Simulation summary

At the DFT (PBEsol) level, Rb₂GeClBr₅ [I4mm, #107] (in the unit cell of Cs₂GeClBr₅) (remark: doubtful) shows a hole mass (harmonic mean over directions) of 1.151 m_e.
According to PET-OMat-S (machine-learned potential), CrMnCo4Al2 [R-3m] has a volume of 12 Å³/atom.
At the TASK level, C₁₄H₁₄Cl₂HgN₂O [P-1, #2] shows a calculated band gap of 2.6 eV.
At the LAK level, WMoGeSi₃ [P4mm, #99] ((001) biaxial strain, ε = +1.5%) shows a density of states within about 0.2 eV of the Fermi level of 0.071 states/eV per atom.